Simulation summary

VY2PO8 in No. 119, -3% equibiaxial strain in (001) by B3LYP → calculated direct gap E_g,dir 4.865 eV